Q: What does r2SCAN meta-GGA give for monoclinic Cd<sub>3</sub>C<sub>2</sub>O<sub>5</sub>(CO<sub>3</sub>)<sub>2</sub> (C2, No. 5)?
A: The atomic volume is 11.6 A^3/atom.

Task: estimate the GGA-PBEsol result for RbCN (R3m).
Answer: atomic volume 21.2 A^3/atom

Task: estimate the r2SCAN+U result for Sm2CoMnO6 (P21/c).
Answer: atomic volume 11.4 A^3/atom

Q: What does r2SCAN meta-GGA give for cubic MgTiRh<sub>6</sub>B (F-43m, No. 216) (NM calculation)?
A: The atomic volume is 13.5 A^3/atom.

Q: What does r2SCAN meta-GGA give for Sr2Mn3NiAs4 (C2/m)?
A: The atomic volume is 22.0 A^3/atom.

Task: estimate the r2SCAN meta-GGA result for monoclinic K<sub>2</sub>P<sub>4</sub>O<sub>11</sub> (C2, No. 5).
Answer: atomic volume 15.2 A^3/atom

Q: What does r2SCAN meta-GGA give for H2·H2O (P41212)?
A: The atomic volume is 7.3 A^3/atom.

Task: estimate the r2SCAN meta-GGA result for cubic EuCu<sub>3</sub>Mn<sub>4</sub>O<sub>12</sub> (Im-3, No. 204).
Answer: atomic volume 9.5 A^3/atom